Computed values

crystal & space group & theory & zero-point renormalization of the band gap at fixed lattice parameters (r2SCAN phonons) [meV] & electron–phonon band gap shift at room temperature from r2SCAN phonons, excluding thermal expansion [meV] \\
\hline
ZnNiF6 & R-3 & r2SCAN's harmonic phonons & -448 & -592 \\